At the PBEsol level, the (100) surface of Ba2As (I4/mmm) (4.9 Å film) shows a surface formation energy of 0.28 J m-2.
According to r²SCAN+rVV10, a neutral W-site vacancy (site 2 of 4) in TaW<sub>4</sub>S<sub>9</sub>Te (R3m, No. 160) (45-atom cell, from the pure elements) has an energy of formation of 5.67 eV.
At the r²SCAN level, SrPdNiGa5 (Imm2) shows an a-axis lattice constant of 4.054 angstrom, a cell parameter along the b axis of 7.138 angstrom, a lattice parameter c of 9.945 angstrom, a density ρ of 6.939 g/cm^3, a mean distance to the closest neighbouring atom of 2.507 angstrom and a shortest interatomic contact of 2.263 angstrom.
At the PET-OMat-S (machine-learned potential) level, a neutral Sn interstitial in La3Zn2Sn2 (Immm) (35-atom cell, from the pure elements) (remark: doubtful: a label or description may not fit the structure that was computed) shows an energy of formation of -0.09 eV.
At the PBEsol level, Ti<sub>3</sub>NbRu<sub>4</sub> (P4/mmm, No. 123) shows an electronic DOS in a window of about ±0.4 eV centered on the Fermi energy of 0.597 states/eV per atom.
According to HISS, the (11-20) surface of ordered Mg<sub>0.4</sub>Cd<sub>0.6</sub>S (R-3m, No. 166) (3.8 Å film) has a computed E<sub>g</sub> (direct) of 2.770 eV.
At the r²SCAN level, a Zn atom occupying an Al lattice site (next to 6 Al, 2 Cu and 4 Mo) in Mo<sub>4</sub>NiCuAl<sub>10</sub> (Pmmm, No. 47) (1 in 20) shows an electronic DOS in a window of about ±0.4 eV centered on the Fermi energy of 0.331 states/eV per atom, a degree of spin polarisation around E<sub>F</sub> of -41.02 %, a net μ<sub>spin</sub> per cell of 1.981 μB and a largest atomic spin magnetic moment of 0.685 μB.
At the HISS level, the (11-20) surface of SrPtTeO6 (P312) (7.9 Å film) shows a computed E<sub>g</sub> (direct) of 2.852 eV.
According to BEEF-vdW, a neutral O-site vacancy in La<sub>3</sub>GaO (C2/m, No. 12) (30-atom cell, from the pure elements) (remark: doubtful: it includes the strain energy of another functional's geometry) has an energy of formation of 5.97 eV.
At the r²SCAN+D3(BJ)-ATM level, the (10-10) surface of Ti2Al (P-62m) (17.3 Å film) shows an electronic DOS in a window of about ±0.2 eV centered on the Fermi energy of 0.647 states/eV per atom.
At the PBEsol level, a S atom occupying a Sb lattice site (site 3 of 4) in In<sub>5</sub>Ga<sub>2</sub>Sb<sub>7</sub> (I-4m2, No. 119) (1 in 14) shows a substitution energy of -0.24 eV.
According to GAM, a Si atom occupying an Al lattice site in Nb<sub>6</sub>PtAl (Pm-3, No. 200) (1 in 4) has an electronic DOS in a window of about ±0.4 eV centered on the Fermi energy of 1.175 states/eV per atom.